First-principles data

We ran LDA on a (0 0 1)-oriented surface of SnGe₂O₆ (C2/c, no. 15) (slab thickness = 5.3 Å) (remark: doubtful: it includes the strain energy of another functional's geometry) and found that its surface energy is 1.4 J/m².
When a (11-20)-oriented surface of AlIn₂Sb₃ (P3m1, no. 156) (slab thickness = 9.1 Å) is calculated with LAK (remark: doubtful: it includes the strain energy of another functional's geometry), the surface energy is 0.5 J/m².
We ran PBE on a (11-20)-oriented surface of Ru₃LaSiSb (P-6m2, no. 187) (slab thickness = 5.7 Å) (remark: doubtful: it includes the strain energy of another functional's geometry) and found that its surface energy is 1.3 J/m².
We ran PBEsol on a (1 1 1)-oriented surface of Rb₂SbCl₆ (Fm-3m, no. 225) (slab thickness = 5.8 Å) and found that its surface energy is 0.1 J/m².
We ran PET-MAD-S 1.6 (machine-learned potential) on a (11-20)-oriented surface of AlNbTiC (P6₃mc, no. 186) (slab thickness = 6.2 Å) and found that its surface energy is 2.7 J/m².
As measured, the (111) surface of CaF2 (Fm-3m) has a surface energy of 0.45 J/m² (fluorite, single crystal, (111) face, cleavage). When a (1 1 1)-oriented surface of CaF₂ (Fm-3m, no. 225) (slab thickness = 15.9 Å) is calculated with PET-MAD-S 1.6 (machine-learned potential), the surface energy is 0.5 J/m².
We ran PET-OMAD-S+D3(BJ) (machine-learned potential) on the (11-20) surface of CdZn4S5 (R3m) (7.7 Å film) and found that its surface energy is 0.7 J/m².
We ran PBE on a (1 0 0)-oriented surface of Co₂GeSi (P2₁, no. 4) (slab thickness = 18.1 Å) and found that its surface energy is 1.4 J/m².
When a (0 1 0)-oriented surface of Al₃P₂As (Imm2, no. 44) (slab thickness = 5.9 Å) is calculated with CHGNet 0.3.0 (machine-learned potential), the surface energy is 0.6 J/m².
We ran PBE on the (110) surface of HgTe (F-43m) (13.8 Å film) (remark: doubtful: it includes the strain energy of another functional's geometry) and found that its surface energy is 0.1 J/m².
When the (100) surface of PdPtSn8 (C222) (12.9 Å film) is calculated with PBE (remark: doubtful: it includes the strain energy of another functional's geometry), the surface energy is 0.7 J/m².
We ran PBE+D3(BJ) on a (11-20)-oriented surface of AlIn₄P₂As₃ (R3m, no. 160) (slab thickness = 8.5 Å) (remark: doubtful: it includes the strain energy of another functional's geometry) and found that its surface energy is 0.7 J/m².
We ran PET-MAD-S 1.6 (machine-learned potential) on the (100) surface of TaNbTe8 (P422) (13.0 Å film) and found that its surface energy is 0.1 J/m².
In the lab, Ta (Im-3m) shows a mean surface energy of 2.5 J/m² (solid at melting point). When a (1 1 0)-oriented surface of bcc Ta (slab thickness = 9.3 Å) is calculated with PBE, the surface energy is 2.3 J/m².
When a (0 0 1)-oriented surface of Au₂Pd (I4/mmm, no. 139) (slab thickness = 6.0 Å) is calculated with EAM (force field), the surface energy is 1.1 J/m².
As measured, ZrC (Fm-3m) has a mean surface energy of 0.9 J/m². We ran PBE on a (0 0 1)-oriented surface of rock-salt ZrC (slab thickness = 9.4 Å) and found that its surface energy is 1.6 J/m².